r2SCAN gives Al (space group Fm-3m, #225) (uniaxial strain εzz, z ⊥ (110), εxx = εyy = εxy = 0) a longitudinal modulus (at small strain) of 154 GPa.